Formula  System  Theory  Remark  Dissolution energy at the most favourable site (referenced to the free gas, negative for binding, 5-cell median) [eV]
amorphous MgSiO3  one Ar atom  rev-vdW-DF2 on r2SCAN+rVV10 geometries  not checked against measurements; a learned potential made the glass  0.47